compound & symmetry & theory & calculated E$_g$ − STH level depth [eV] \\
\hline
Cs3ScICl5 & Cc & derived from HSE06, and from the study of self-trapping (r2SCAN+rVV10, with the carrier's self-interaction removed) & 2.40 \\